When an O atom (bonded to 1 In, 1 Ga and 1 Zn; 2.44 Å from the defect) at an O vacancy holding two H (charge 0; as two H on metals; the missing O was bonded to 1 In, 1 Ga and 1 Zn; nearest metals Ga at 1.9 Å, Zn at 2.3 Å, In at 2.5 Å, Ga at 2.8 Å and Ga at 3.1 Å) in amorphous InGaZnO4 is calculated with HSE06 on r2SCAN geometries (remark: such values missed their lab check; a learned potential made the glass; includes a lasting rearrangement of the glass), the ¹⁷O quadrupolar coupling constant C_Q is 5.15 MHz. We ran LAK on r2SCAN geometries on an O atom (bonded to 1 In and 3 Zn; 2.80 Å from the defect) at an O vacancy holding one H (charge +1; as H on metal; the missing O was bonded to 2 Ga and 1 Zn; nearest metals Ga at 1.7 Å, Zn at 1.9 Å, Ga at 2.1 Å, Ga at 2.9 Å and In at 3.5 Å) in amorphous In-Ga-Zn-O (In:Ga:Zn = 1:3:2) (remark: such values missed their lab check; a learned potential made the glass) and found that its ¹⁷O quadrupolar coupling constant C_Q is 1.63 MHz. When an O atom (bonded to 1 In, 1 Ga and 2 Zn at 1.83 to 2.42 Å) in amorphous In-Ga-Zn-O (In:Ga:Zn = 3:1:2) (defect-free, quenched sample 6) is calculated with HSE06 on r2SCAN geometries (remark: such values missed their lab check; a learned potential made the glass; the sign means little, as η is near 1), the ¹⁷O quadrupolar coupling constant C_Q is 3.79 MHz. When an O atom (bonded to 3 Ga; 2.70 Å from the defect) at interstitial H (charge +1; as a hydroxyl; nearest metals Ga at 2.3 Å, Ga at 2.6 Å, Ga at 2.6 Å, Ga at 2.7 Å and Ga at 2.9 Å) in amorphous In-Ga-O with In:Ga = 1:5 is calculated with DFT (r2SCAN) (remark: such values missed their lab check; a learned potential made the glass), the ¹⁷O quadrupolar coupling constant C_Q is 5.20 MHz and the quadrupolar asymmetry is 0.42. We ran HSE06 on r2SCAN geometries on an O atom (bonded to 1 In, 1 Ga and 1 Zn; 3.29 Å from the defect) at an O vacancy (charge 0; the missing O was bonded to 2 Ga and 1 Zn; nearest metals Ga at 1.5 Å, Ga at 1.8 Å, Ga at 3.2 Å, Zn at 3.3 Å and Zn at 3.4 Å) in amorphous In-Ga-Zn-O (In:Ga:Zn = 1:1:2) (remark: such values missed their lab check; a learned potential made the glass; includes a lasting rearrangement of the glass) and found that its ¹⁷O quadrupolar coupling constant C_Q is 5.13 MHz. We ran DFT (r2SCAN) on an O atom (bonded to 1 In, 1 Ga and 1 Zn; 2.88 Å from the defect) at interstitial H (charge -1; as a hydroxyl; nearest metals Zn at 2.4 Å, Zn at 2.5 Å, In at 2.8 Å, In at 2.9 Å and In at 2.9 Å) in amorphous In-Ga-Zn-O (In:Ga:Zn = 2:2:1) (remark: such values missed their lab check; a learned potential made the glass; metals trap two of the electrons, and in HSE06 such forms are almost never as stable as charge +1; includes a lasting rearrangement of the glass) and found that its ¹⁷O quadrupolar coupling constant C_Q is 5.52 MHz and its quadrupolar asymmetry is 0.47. We ran HSE06 on r2SCAN geometries on an O atom (bonded to 4 In; to 3 In without the defect; 3.38 Å from the defect) at an O vacancy holding one H (charge -1; as H on metal; the missing O was bonded to 3 In; nearest metals In at 1.8 Å, In at 1.9 Å, In at 2.2 Å, In at 3.5 Å and In at 3.5 Å) in amorphous In2O3 (a-In2O3) (remark: such values missed their lab check; a learned potential made the glass; it may ionize in a larger cell; metals trap two of the electrons, and in HSE06 such forms are almost never as stable as charge +1; the sign means little, as η is near 1) and found that its ¹⁷O quadrupolar coupling constant C_Q is -2.45 MHz. We ran HSE06 on r2SCAN geometries on an O atom (bonded to 1 In, 1 Ga and 2 Zn; 2.82 Å from the defect) at interstitial H (charge -1; as a hydroxyl; nearest metals Zn at 2.5 Å, Zn at 2.6 Å, Ga at 2.7 Å, In at 2.8 Å and Ga at 3.0 Å) in amorphous In-Ga-Zn-O (In:Ga:Zn = 2:1:1) (remark: such values missed their lab check; a learned potential made the glass; the structure isn't a minimum in HSE06; metals trap two of the electrons, and in HSE06 such forms are almost never as stable as charge +1; includes a lasting rearrangement of the glass) and found that its ¹⁷O quadrupolar coupling constant C_Q is 3.22 MHz. When an O atom (neighbours Ga at 1.82 Å (which has 5 O), Zn at 1.89 Å (4 O), Zn at 1.99 Å (3 O); 2.48 Å from the defect) at an O vacancy (charge 0; the missing O was bonded to 2 Ga and 2 Zn; nearest metals Zn at 1.6 Å, Ga at 1.6 Å, Zn at 2.2 Å, Ga at 2.3 Å and Ga at 3.2 Å) in amorphous Ga-Zn-O with Ga:Zn = 5:1 is calculated with DFT (r2SCAN) (remark: such values missed their lab check; a learned potential made the glass), the ¹⁷O quadrupolar coupling constant C_Q is -4.98 MHz and the quadrupolar asymmetry is 0.86. When an O atom (bonded to 3 Ga and 1 Zn; to 3 Ga without the defect; 3.33 Å from the defect) at an O vacancy holding one H (charge -1; as H on metal; the missing O was bonded to 3 Ga; nearest metals Ga at 1.8 Å, Ga at 1.9 Å, Ga at 2.3 Å, Zn at 3.1 Å and Zn at 3.2 Å) in amorphous Ga-Zn oxide (Ga:Zn = 1:1) is calculated with HSE06 on r2SCAN geometries (remark: such values missed their lab check; a learned potential made the glass; metals trap two of the electrons, and in HSE06 such forms are almost never as stable as charge +1), the ¹⁷O quadrupolar coupling constant C_Q is -2.46 MHz. When an O atom (bonded to 1 Ga and 2 Zn; 2.94 Å from the defect) at an O vacancy (charge 0; the missing O was bonded to 1 Ga and 2 Zn; nearest metals Zn at 1.4 Å, Ga at 1.5 Å, Zn at 2.2 Å, Ga at 3.2 Å and Ga at 3.5 Å) in amorphous Ga-Zn oxide (Ga:Zn = 1:2) is calculated with HSE06 on r2SCAN geometries (remark: such values missed their lab check; a learned potential made the glass; the sign means little, as η is near 1), the ¹⁷O quadrupolar coupling constant C_Q is -4.14 MHz. When an O atom (bonded to 2 In and 1 Ga; to 3 In and 1 Ga without the defect; 3.71 Å from the defect) at interstitial H (charge +1; as a hydroxyl; nearest metals In at 2.4 Å, Ga at 2.6 Å, In at 2.7 Å, In at 2.9 Å and Ga at 3.2 Å) in amorphous In-Ga-O with In:Ga = 3:1 is calculated with HSE06 on r2SCAN geometries (remark: such values missed their lab check; a learned potential made the glass), the ¹⁷O quadrupolar coupling constant C_Q is 3.49 MHz. We ran DFT (r2SCAN) on an O atom (bonded to 4 In; 3.28 Å from the defect) at an O vacancy (charge 0; the missing O was bonded to 3 In; nearest metals In at 1.8 Å, In at 2.0 Å, In at 2.0 Å, Ga at 3.2 Å and In at 3.6 Å) in amorphous In-Ga-O with In:Ga = 1:1 (remark: such values missed their lab check; a learned potential made the glass) and found that its ¹⁷O quadrupolar coupling constant C_Q is 1.64 MHz and its quadrupolar asymmetry is 0.39. We ran DFT (r2SCAN) on an O atom (bonded to 1 In, 1 Ga and 1 Zn at 1.92 to 2.06 Å) in amorphous In-Ga-Zn oxide (In:Ga:Zn = 3:2:1) (defect-free, quenched sample 2) (remark: such values missed their lab check; a learned potential made the glass) and found that its ¹⁷O quadrupolar coupling constant C_Q is 4.47 MHz and its quadrupolar asymmetry is 0.22. When an O atom (bonded to 2 In, 1 Ga and 1 Zn; 3.92 Å from the defect) at interstitial H (charge +1; as a hydroxyl; nearest metals In at 2.5 Å, Zn at 2.7 Å, In at 2.8 Å, Ga at 2.9 Å and In at 3.1 Å) in amorphous In-Ga-Zn-O (In:Ga:Zn = 2:1:2) is calculated with DFT (r2SCAN) (remark: such values missed their lab check; a learned potential made the glass; the sign means little, as η is near 1), the ¹⁷O quadrupolar coupling constant C_Q is 3.02 MHz and the quadrupolar asymmetry is 0.96. We ran HSE06 on r2SCAN geometries on an O atom (bonded to 1 In and 3 Zn; 3.57 Å from the defect) at an O vacancy (charge 0; the missing O was bonded to 2 In and 2 Zn; nearest metals In at 1.4 Å, Zn at 2.2 Å, Zn at 2.6 Å, Zn at 2.6 Å and In at 2.7 Å) in amorphous In-Ga-Zn oxide (In:Ga:Zn = 5:1:6) (remark: such values missed their lab check; a learned potential made the glass) and found that its ¹⁷O quadrupolar coupling constant C_Q is -2.71 MHz.